Calculated properties

Crystal	Space group	Functional	Result
CaCoF5	P21/c	r²SCAN+U shifted to the HSE06 gap	refractive index at 589 nm at 6° to the c axis 1.51; index of refraction at 589 nm approximately perpendicular to the bc-plane 1.55; refractive index along the b axis at 589 nm 1.56
LiGeSe₂	P1̄, No. 2	DFT (r2SCAN)	average Li Bader charge 0.91 e; average Ge Bader charge 0.77 e; average Se Bader charge -0.84 e